Calculated properties

crystal; space group; system; method; remark; result
SiO2 on Si(111); -; "Si atom (bonded to 4 Si at 2.36 to 2.43 Å; 2.6 Å from the defect's centre; 1.5 Å into the Si from the interface) at interstitial H (charge -1; 0.5 Å into the amorphous SiO2 from the interface) in a stack"; HSE06 ΔSCF; "atoms' shifts narrowly missed their lab check; one small model of the interface; the frozen core made Si's shifts 12% too large in test molecules"; core-level Si 2p binding-energy shift (relative to the same atom without the defect) -0.94 eV
hydroxylated monoclinic HfO2(-111), with 2.3 terminal OH and 2.3 bridging OH per nm²; -; "C atom (bonded to 2 H and 2 C; 2.0 Å above the adsorbate-free surface's top heavy atom) of intact adsorbed HexSH, coverage 0.76 per nm²"; r2SCAN ΔSCF on r2SCAN+rVV10 geometries; its lab check passed, but had no case like this; core-level C 1s binding energy (from the vacuum level of the adsorbate-free surface, calibrated to one measured line) 290.23 eV
H-transfer step from adsorbed Pt(CH2CHCH2) to the Pt(111) surface, Pt(CH2CHCH2)* → Pt(CH2CHCH)* + H*; -; -; RPBE//rev-vdW-DF2; this method puts whole depositions too far uphill; reaction energy (each species adsorbed separately) 0.58 eV
alpha-aluminum oxide; -; Sc-for-Al substitution, electrically neutral, 1x10^20 defects/cc; r2SCAN + T-matrix and Boltzmann transport; this method missed its lab check; "mean phonon-defect scattering rate from the force-constant change alone (2 THz) 0.16 ns⁻¹; mean phonon-defect scattering rate from the force-constant change alone (3 THz) 0.85 ns⁻¹; mean phonon-defect scattering rate from the force-constant change alone (4 THz) 3.0 ns⁻¹; mean phonon-defect scattering rate from the force-constant change alone (6 THz) 30 ns⁻¹; mean phonon-defect scattering rate from the force-constant change alone (8 THz) 79 ns⁻¹; mean phonon-defect scattering rate from the force-constant change alone (12 THz) 75 ns⁻¹"
ZrNi2Al5; I4/mmm; monocrystalline with (100) top facet, current flow in the plane of that facet and normal to [010], zero surface specularity; r2SCAN + a Boltzmann size-effect model; "not checked against measurements; its bulk resistivity comes from a calculation that missed its lab check"; "square-wire resistivity at 295 K (5 nm wide) 115 μΩ cm; square-wire resistivity at 295 K (10 nm wide) 70.9 μΩ cm; square-wire resistivity at 295 K (20 nm wide) 48.3 μΩ cm"
a-InGaZnO4 (low density, 4.75 g/cc); -; "Ga atom (bonded to 4 O; 3.18 Å from the defect) at an O vacancy holding two H (charge +2; as one H on metal and a hydroxyl; the missing O was bonded to 2 In, 1 Ga and 1 Zn; nearest metals Ga at 1.9 Å, In at 2.2 Å, In at 2.6 Å, Zn at 2.6 Å and Zn at 3.5 Å)"; LAK on r2SCAN geometries; "such values missed their lab check; a learned potential made the glass"; quadrupole coupling C_Q of ⁷¹Ga -16.1 MHz
the gas-phase dissociative electron attachment e⁻ + GaFCl2 → GaFCl⁻ + Cl; -; -; B2GP-PLYP-D3(BJ)//ωB97X-D3(BJ); not checked against measurements; thermochemical threshold energy at 0 K 1.14 eV
rutile-structured TiO2 with La-for-Ti and Cl-for-O substitutions (1 and 1, respectively, per 8-f.u. supercell); -; most stable configuration found, fully relaxed cell, orthorhombic Imm2, parent rutile axes with a ≤ b; DFT-PBEsol; "not checked against measurements; undoped rutile TiO2 comes out much too soft; includes local shifts around the defects"; "mean polar displacement of Ti along a 0.102 Å; mean polar displacement of Ti along b 0.102 Å; mean polar displacement of Ti along c 0.000 Å"
an isolated pair of neutral H and Sc atoms; -; lowest electronic state found; scalar-relativistic r2SCAN; -; "energy of the next electron configuration found above the lowest (0.6 Å apart) 0.57 eV; energy of the next electron configuration found above the lowest (0.7 Å apart) 0.79 eV; energy of the next electron configuration found above the lowest (0.8 Å apart) 0.78 eV; energy of the next electron configuration found above the lowest (0.9 Å apart) 0.70 eV; energy of the next electron configuration found above the lowest (1 Å apart) 0.60 eV; energy of the next electron configuration found above the lowest (1.1 Å apart) 0.43 eV"
TiN(111), with a full layer of O in the places of the next N, and H on one O in three; -; reaction O-H* + Mo(MeCp)(CO)2(NO) → O-Mo(CO)2(NO)* + MeCpH (Mo(MeCp)(CO)2(NO) = dicarbonyl(methylcyclopentadienyl)(nitrosyl)molybdenum), 0.93 nm² cell; r2SCAN+rVV10; not checked against measurements; reaction energy (from the separated reactants to the separated products) -0.25 eV
zincblende GeSi; -; interstitial O atom, μi = μi(pure element) for every species; rev-vdW-DF2 with HSE06 band edges; "a lower state may be missing; not checked against measurements"; "formation energy with Fermi level in mid gap -1.95 eV; most stable charge with Fermi level in mid gap 0.00 e"
added Cu atom in a-InGaZnO4; -; charge +1, Fermi level at the gap centre, ⟨lowest-energy site⟩ averaged over the simulation cells; DD-PBE0 on r2SCAN geometries; "not checked against measurements; a learned potential made the glass"; solution energy (against a free Cu atom) -3.89 eV